DFT results

HISS run on V_O–Cl pair near the Al2O3/Al0.25Ga0.75N(0001) heterointerface, Ga-face (0001) Al0.25Ga0.75N/a-Al2O3 interface 1, 0.8 Å into the Al2O3 (remark: one site in one model; a nearby site is lower; a lower state of another sort isn't counted; a lower structure may be missing; not checked against measurements) finished: ΔE(passivation) with Cl2 molecules as the source or sink of atoms, for εF at midgap in Al0.25Ga0.75N (negative values exothermic) = -1.19 eV, energy of passivation by HCl with release of 1/2 H2 (exothermic if negative), Fermi level at mid-gap of Al0.25Ga0.75N = -0.17 eV
HSE06 run on dangling bond on a Si atom back-bonded to three Si atoms, with Cl added, near the interface between HfSiO4 and Si(001), d = 0.6 Å into Si, interface 2: lower Si(001)/HfSiO4 (remark: one site in one model; the site was built around H, so may be tight; a lower structure may be missing; not checked against measurements) finished: passivation energy relative to Cl2 molecules (negative if exothermic) with the Fermi level at Si midgap = -2.51 eV, reaction energy for passivation by HCl with release of 1/2 H2 (EF at Si mid-gap, negative = exothermic) = -1.53 eV